{"formula": "La₅AlSi₂", "sg": "I4/mcm, #140", "xc": "r2SCAN meta-GGA", "ρ × λ (worst axis) [×10⁻¹⁶ Ω m²]": 40.7, "transport spin polarization [%]": 23}
{"formula": "Sc₅AgGa₄", "sg": "P4/mmm, #123", "xc": "r2SCAN meta-GGA", "V/N [Å³/atom]": 18.9}
{"formula": "CaSc₅Ga₆", "sg": "C2/m, #12", "xc": "r2SCAN meta-GGA", "ħω_p [eV]": 3.24, "root-mean-square Fermi velocity [×10⁵ m/s]": 4.01, "ρ_0 × λ [×10⁻¹⁶ Ω m²]": 20.9, "minimum plasma energy ħω_p [eV]": 3.03, "highest plasma frequency ω_p in any direction [eV]": 3.39, "figure of merit ρλ along the optimal transport axis [×10⁻¹⁶ Ω m²]": 17.3}
{"formula": "CuNi₂AsO₆", "sg": "P1, #1", "xc": "r2SCAN+U", "absolute value of eQV_zz/h at the arsenic nucleus [MHz]": 12.5, "highest nuclear quadrupole resonance frequency of arsenic [MHz]": 6.36}
{"formula": "Ba₂MgPd₂Al", "sg": "Ibam, #72", "xc": "r2SCAN+rVV10", "C44 [GPa]": 14.5, "C55 [GPa]": 18.8, "C66 [GPa]": 14.8}
{"formula": "Pt₅Ag₂Zn", "sg": "I4/mmm, #139", "xc": "r2SCAN meta-GGA", "ΔE_f [eV atom⁻¹]": -0.18}
{"formula": "Ca₂RuIr₃Si₄", "sg": "P4̄m2, #115", "xc": "r2SCAN meta-GGA", "interband ε_2 at 0.5 eV": 52, "interband ε_2 at 0.75 eV": 39, "interband ε_2 at 1 eV": 29, "interband ε_2 at 1.25 eV": 25, "interband ε_2 at 1.5 eV": 21, "interband ε_2 at 2 eV": 18}
{"formula": "Y₂Ir₃CuGe₄", "sg": "P4̄m2, #115", "xc": "r2SCAN meta-GGA", "Y 4d PDOS at E_F (states/eV/Y atom)": 0.58, "Ir 5d PDOS at E_F (states/eV/Ir atom)": 0.43, "Cu 3d PDOS at E_F (states/eV/Cu atom)": 0.13, "Ge 4s PDOS at E_F (states/eV/Ge atom)": 0.022, "Ge 4p PDOS at E_F (states/eV/Ge atom)": 0.30}